DFT results

crystal & symmetry & method & remark & m_e* [m₀] \\
\hline
Cd4SnSiO8 & F-43m & r2SCAN & - & 0.23 \\
Rb2SrPb2Se4 & C2/m, #12 & r2SCAN & - & 0.35 \\
Cd3Mg2SeTe4 & I-4m2, #119 & r2SCAN & - & 0.13 \\
CsKScBiS4 & P2/m & PBEsol & doubtful & 0.72 \\
HfOsIrAl & F-43m, #216 & LDA & doubtful: the gap is so narrow that the bands may be inverted & 0.34 \\
K2O & P42/mnm & r2SCAN & - & 0.42 \\
SrBeSbH & P3m1 & TASK & - & 0.42 \\
Mg2Cd2Se3S & P1 & PBEsol & - & 0.14 \\
CdAl2SeTe3 & P1, #1 & vdW-DF-cx & - & 0.17 \\
TiZrPtSe6 & P312, #149 & optB88-vdW & doubtful & 1.27 \\
CdIn2SiAsP3 & Cm, #8 & PBEsol & - & 0.08 \\
MgAg2SnSSe3 & Cm, #8 & HSE06 & - & 0.16 \\